DFT (r2SCAN) gives an In_Si center in HfWSi in Pnma (1 in every 8 substituted) a lattice constant a of 6.965 Å, a lattice constant b of 3.517 Å, a lattice constant c of 8.244 Å, a mean distance from the doped site to its 9 nearest neighbours of 2.789 Å and a change in volume per atom of 2.377 %.

DFT (LDA) predicts that the MgY8S4(101) surface in I4/m (thickness t = 11.0 Å) (remark: doubtful: it includes the strain energy of another functional's geometry) has a surface energy of 1.41 J/m2.

PBEsol+D3 gives Rb2CdF4 in I4/mmm (remark: without LO-TO splitting) a highest zone-center phonon frequency of 434 cm-1.

DFT (r2SCAN) gives a neutral V_Fr center in Fr2AgF6 in Fm-3m (36 atoms/cell) (remark: doubtful: the average over energy may be far from the value at the Fermi level itself, and can even change the other way) a density of states within about 0.4 eV of the Fermi level of 0.626 states/eV per atom.

TM predicts that C substituting for N (next to 1 Nb, 1 Ta and 4 Ti) in Ti2TaNbN4 in I4/mmm (1 in 20) has a density of states within about 0.4 eV of the Fermi level of 0.421 states/eV per atom.

HSE12 predicts that a neutral As_Se center (site 1 of 2) in Y4SbAsSe2 in P2/m (32 atoms/cell) has a density of states within about 0.4 eV of the Fermi level of 0.258 states/eV per atom.

BEEF-vdW gives Ta4GeSi in P4/mcc (remark: doubtful: it includes the strain energy of another functional's geometry) a formation energy of -0.41 eV/atom.

hybrid DFT (HSE06) gives the Nb3VGa2C2(11-20) surface in P3m1 (thickness t = 7.7 Å) a density of states within about 0.2 eV of the Fermi level of 0.496 states/eV per atom.